Computed values

## the reactant complex of the gas-phase ligand exchange HfH2(CH3O)2 + BH3 → HfH3(CH3O) + BH2OCH3, singlet
ωB97X-D3(BJ) results
B-O distance (bond that the reaction forms): 3.59 Å
B-O Mayer bond order (bond that the reaction forms): 0.00

## the third intermediate in the aqueous cleavage of the B-O bond of B(OH)2-OSi(OH)3 (a cluster model of borosilicate glass) by water, 2 further explicit waters, in pure water, associative path; at this point: adduct
B3LYP-D4/C-PCM results
B-O distance (bond to the leaving group): 1.539 Å